DFT results

| formula | symmetry | system | theory | calculated band gap [eV] | observed |
|---|---|---|---|---|---|
| AlNbO4 | I-4m2 | - | TASK | 2.51 | - |
| Ca3LaFe4C4 | I4mm | -1% biaxial strain in the (100) plane | HISS | 0.00 | - |
| luzonite-type InGa3P4 | - | - | r²SCAN | 1.60 | - |
| BiSbSTeSe | Cm | +1% biaxial strain in the (100) plane | HSE06+D3(BJ) | 0.57 | - |
| MgTe | P42/mnm | - | evGW@r2SCAN | 4.41 | MgTe (phase not stated): band gap 3.5 eV (approximate) |
| In5Cu | P-3m1 | - | HSE06 | 0.00 | - |
| BeHgGeSe4 | I-4 | - | HISS | 2.20 | - |
| ScGaSb2S6 | Pm | - | HSE06 | 1.50 | - |